First-principles data

Compound & System & Method & Remark & Result \\
\hline
α-cristobalite SiO$_{2}$(101) surface with 4.9 single silanol groups/nm² & reaction O-H* + Mg(EtCp)2 → O-Mg(EtCp)* + EtCpH (first ligand exchange), 1.63 nm² cell & r2SCAN+rVV10 & - & pre-reaction HOMO level of the slab relative to E$_{vac}$ -8.31 eV; lowest unoccupied orbital energy of the unreacted slab on the vacuum scale -1.60 eV; top of the slab's occupied states referenced to vacuum after the step once any gaseous product has left -5.99 eV; post-reaction slab LUMO (vs. vacuum, any volatile product removed) -1.43 eV \\
hydroxylated m-HfO$_{2}$ (001) surface, bridging OH density 7.6 nm⁻² & 1.05 nm² cell & HSE06//r2SCAN+rVV10 & - & energy of the slab's highest occupied electronic state, with the vacuum level at zero -7.82 eV; slab E$_{C}$ relative to the vacuum level -1.85 eV \\
β-Si$_{3}$N$_{4}$ (0001) slab, Si-H coverage 6.0 nm⁻² and NH coverage 6.0 nm⁻² & etch step (*N)2(*NH)SiH + HCl(g) → (*N)2SiHCl···*NH2 (HCl adding across the Si-N back bond (to *NH)), 1.50 nm² cell & r2SCAN+rVV10 & - & E$_{HOMO}$ (slab, before reaction, vs. vacuum) -5.15 eV; slab conduction band minimum (CBM) including surface states, relative to vacuum, before reaction -0.64 eV \\
(2×1)-reconstructed Ge(100) surface with each dimer atom capped by a single H & etch step (*Ge)2(*GeH)GeH + Br(g) → (*Ge)2(*GeH)Ge• + HBr(g) (Br• taking H), 1.28 nm² cell & r2SCAN+rVV10 & its k-points omit Γ, so the gap may be too wide; the path is probably at a poor site & top of the slab's occupied states relative to vacuum at the end of the step, with any evolved gas removed -4.94 eV; E$_{LUMO}$ of the reacted slab (E$_{vac}$ = 0, any gas product removed) -4.18 eV \\
hydroxylated α-Al$_{2}$O$_{3}$(0001) surface with 15.3 nm⁻² of bridging OH & reaction O-H* + Al(acac)3 → O-Al(acac)2* + Hacac (first ligand exchange), 1.37 nm² cell & r2SCAN+rVV10 & - & pre-reaction HOMO level of the slab relative to E$_{vac}$ -5.57 eV; lowest unoccupied orbital energy of the unreacted slab on the vacuum scale -0.60 eV \\
(2×1)-reconstructed Si(100) surface with each dimer atom capped by a single I & etch step (*Si)2(*SiI)SiI + H2O(g) → (*Si)2SiI(OH) + *SiHI (H2O breaking the Si-Si dimer bond), 1.18 nm² cell & r2SCAN+rVV10 & includes the strain of a crowded layer; its k-points omit Γ, so the gap may be too wide & E$_{HOMO}$ (slab, before reaction, vs. vacuum) -5.53 eV; slab conduction band minimum (CBM) including surface states, relative to vacuum, before reaction -4.13 eV \\
bare (010) surface of β-Ga$_{2}$O$_{3}$ & etch step *Ga + *OH + HBr(g) → *Ga-Br + H2O(g) (HBr turning OH into H2O; once the site has reacted with 1 HBr), 1.37 nm² cell & r2SCAN+rVV10 & the surface is metastable, as it has a lower form & top of the slab's occupied states relative to vacuum at the end of the step, with any evolved gas removed -6.67 eV; E$_{LUMO}$ of the reacted slab (E$_{vac}$ = 0, any gas product removed) -4.83 eV; Δμ per cell along the outward normal (final minus initial surface, any gaseous product removed) -0.13 e Å \\
amorphous Si$_{2}$N$_{2}$O with NH$_{2}$, OH and NH surface densities of 1.7, 3.4 and 3.4 nm⁻², respectively & etch step (*N)(*O)2SiF + HF(g) + HF(g) → (*N)(*O)SiF2 + *OH + HF(g) (HF breaking the Si-O back bond, with a second HF as the proton's relay), at the Si that starts bonded to F at 1.59, O at 1.62, O at 1.62 and N at 1.70 Å, whose 1.62 Å bond breaks, 1.18 nm² cell & r2SCAN+rVV10 & one patch of a glass that a learned potential made; one site of one small amorphous model; the surface is metastable, as it has a lower form & E$_{HOMO}$ (slab, before reaction, vs. vacuum) -6.01 eV; slab conduction band minimum (CBM) including surface states, relative to vacuum, before reaction -1.52 eV; transition-state shift in the cell's outward dipole moment, referenced to the surface before the step -0.23 e Å; partial atomic charge (Hirshfeld) of the reacting O in the transition structure -0.17 e \\
clean amorphous InGaZnO$_{4}$ surface & reaction SiH(NMe2)3 → SiH(NMe2)2* + NMe2* (dissociative adsorption), 1.16 nm² cell & r2SCAN+rVV10 & one patch of a glass that a learned potential made & pre-reaction HOMO level of the slab relative to E$_{vac}$ -7.24 eV; lowest unoccupied orbital energy of the unreacted slab on the vacuum scale -5.32 eV; Δμ$_{z}$ per cell at the TS relative to the surface before reaction (z along the outward normal) 0.78 e Å \\
fluorinated bixbyite In2O3(111), with 3.4 bridging F per nm² & etch step *InF + HF(g) → *InF-F + H (on 1 O) (HF splitting its H-F bond), at a site with one In that starts bonded to O at 2.15, O at 2.16, O at 2.20, O at 2.25, O at 2.27 and F at 2.28 Å, 1.78 nm² cell & r2SCAN+rVV10 & - & E$_{HOMO}$ (slab, before reaction, vs. vacuum) -7.26 eV; slab conduction band minimum (CBM) including surface states, relative to vacuum, before reaction -5.52 eV; change in the slab's outward dipole per simulation cell from the unreacted surface to the products before desorption -0.19 e Å \\
hydroxylated wurtzite ZnO(0001), with 5.6 bridging OH per nm² & etch step *Zn + *OH + HF(g) + NH3(g) → *Zn-F + H2O(g) + NH3(g) (HF turning OH into H2O, with NH3 as the proton's relay), 1.08 nm² cell & r2SCAN+rVV10 & the polar slab has an unscreened field & E$_{HOMO}$ (slab, before reaction, vs. vacuum) -4.23 eV; slab conduction band minimum (CBM) including surface states, relative to vacuum, before reaction -2.70 eV; top of the slab's occupied states relative to vacuum at the end of the step, with any evolved gas removed -5.52 eV; E$_{LUMO}$ of the reacted slab (E$_{vac}$ = 0, any gas product removed) -3.96 eV \\
diamond(100)-(2×1), with one F on each dimer atom & etch step (*C)2(*CF)CF + HF(g) → (*C)2CF2 + *CHF (HF breaking the C-C dimer bond), 1.01 nm² cell & r2SCAN+rVV10 & its k-points omit Γ, so the gap may be too wide & E$_{HOMO}$ (slab, before reaction, vs. vacuum) -8.62 eV; slab conduction band minimum (CBM) including surface states, relative to vacuum, before reaction -4.48 eV \\
AlN (000$\bar{1}$) surface, H-covered & neutral Sc atom on Al's site, H on three top atoms in four, 1.00 nm² cell & r2SCAN+rVV10 & its k-points omit Γ, so the gap may be too wide & highest occupied level of the slab (with Sc in the sixth atomic layer, relative to vacuum) -4.02 eV; lowest unoccupied level of the slab (with Sc in the sixth atomic layer, relative to vacuum) -0.69 eV \\
(2×1)-reconstructed Si$_{0.5}$Ge$_{0.5}$(100) surface with each dimer atom terminated by one fluorine atom & etch step (*Ge)(*Si)(*SiF)GeF + H(g) → (*Ge)(*Si)GeHF + *SiF• (H• breaking the Ge-Si dimer bond, from the Ge side), at a site with one Ge that starts bonded to F at 1.75, Si at 2.40, Si at 2.47 and Ge at 2.44 Å, whose 2.47 Å bond breaks, 1.22 nm² cell & r2SCAN+rVV10 & its k-points omit Γ, so the gap may be too wide; one random arrangement of the alloy & E$_{HOMO}$ (slab, before reaction, vs. vacuum) -7.05 eV; slab conduction band minimum (CBM) including surface states, relative to vacuum, before reaction -5.64 eV \\
(0001) face of 4H-SiC with one hydrogen atom bonded to every surface silicon atom & etch step (*C)3Si• + SF6(g) → (*C)3SiF + SF5(g) (the dangling bond taking F from SF6), 0.98 nm² cell & r2SCAN+rVV10 & on the hexagonally stacked one of this polytype's two terraces & top of the slab's occupied states relative to vacuum at the end of the step, with any evolved gas removed -6.31 eV; E$_{LUMO}$ of the reacted slab (E$_{vac}$ = 0, any gas product removed) -3.49 eV; Δμ per cell along the outward normal (final minus initial surface, any gaseous product removed) -0.10 e Å \\
(OH + H)/AlN(10$\bar{1}$0) (1 OH per top Al site, 1 H per top N site) & etch step *Al + *NH2 + HBr(g) → *Al-Br + NH3(g) (HBr turning NH2 into NH3; once the site has reacted with 1 HBr), 0.93 nm² cell & r2SCAN+rVV10 & the surface is metastable, as it has a lower form & E$_{HOMO}$ (slab, before reaction, vs. vacuum) -6.90 eV; slab conduction band minimum (CBM) including surface states, relative to vacuum, before reaction -2.33 eV; top of the slab's occupied states relative to vacuum at the end of the step, with any evolved gas removed -6.68 eV; E$_{LUMO}$ of the reacted slab (E$_{vac}$ = 0, any gas product removed) -2.29 eV \\
uncovered GaAs (110) crystal face & etch step (*As)2(*AsF)GaF → the surface without it + GaF(g) (GaF leaving; once the site has reacted with 1 F2), 1.35 nm² cell & r2SCAN+rVV10 & its k-points omit Γ, so the gap may be too wide & E$_{HOMO}$ (slab, before reaction, vs. vacuum) -5.97 eV; slab conduction band minimum (CBM) including surface states, relative to vacuum, before reaction -4.26 eV; top of the slab's occupied states relative to vacuum at the end of the step, with any evolved gas removed -5.65 eV; E$_{LUMO}$ of the reacted slab (E$_{vac}$ = 0, any gas product removed) -4.28 eV \\
bare (110) surface of rutile SnO$_{2}$ & etch step *Sn + *OH + HF(g) → *Sn-F + H2O(g) (HF turning OH into H2O; once the site has reacted with 1 HF), 1.29 nm² cell & r2SCAN+rVV10 & sensitive to the slab's thickness & E$_{HOMO}$ (slab, before reaction, vs. vacuum) -7.89 eV; slab conduction band minimum (CBM) including surface states, relative to vacuum, before reaction -6.44 eV; top of the slab's occupied states relative to vacuum at the end of the step, with any evolved gas removed -8.32 eV; E$_{LUMO}$ of the reacted slab (E$_{vac}$ = 0, any gas product removed) -7.01 eV \\
uncovered Cu$_{2}$O (111) crystal face & etch step CH2F2(g) → CH2F (on 1 Cu) + F (on 1 Cu), with the surface's Cu-Cu and Cu-Cu formed (CH2F2 breaking its C-F bond), 1.24 nm² cell & r2SCAN+rVV10 & the surface is metastable, as it has a lower form & E$_{HOMO}$ (slab, before reaction, vs. vacuum) -5.20 eV; slab conduction band minimum (CBM) including surface states, relative to vacuum, before reaction -4.31 eV; change in the slab's outward dipole per simulation cell from the unreacted surface to the products before desorption -0.02 e Å \\
bare AlAs (110) surface & reaction Si2H6(g) → SiH3* + SiH3* (dissociative adsorption; SiH3 goes to the Al atom and SiH3 to the As atom) at two bonded surface atoms (bare Al and bare As), 1.36 nm² cell & r2SCAN+rVV10 & its k-points omit Γ, so the gap may be too wide & pre-reaction HOMO level of the slab relative to E$_{vac}$ -5.82 eV; lowest unoccupied orbital energy of the unreacted slab on the vacuum scale -3.97 eV \\
uncovered GaN (10$\bar{1}$0) crystal face & etch step CF3I(g) → CF3 (on 1 Ga) + I (on 1 Ga), where the CF3 is held only through its F, with no bond from its C to the surface (CF3I breaking its C-I bond), 0.99 nm² cell & r2SCAN+rVV10 & - & E$_{HOMO}$ (slab, before reaction, vs. vacuum) -5.87 eV; slab conduction band minimum (CBM) including surface states, relative to vacuum, before reaction -3.95 eV; transition-state shift in the cell's outward dipole moment, referenced to the surface before the step -0.22 e Å \\
uncovered GaSb (110) crystal face & etch step *GaF + HF(g) → *GaF-F + H (on 1 Sb), where F is shared with Ga (HF splitting its H-F bond; once the site has reacted with 1 HF), 1.58 nm² cell & r2SCAN+rVV10 & its k-points omit Γ, so the gap may be too wide & E$_{HOMO}$ (slab, before reaction, vs. vacuum) -5.33 eV; slab conduction band minimum (CBM) including surface states, relative to vacuum, before reaction -4.00 eV \\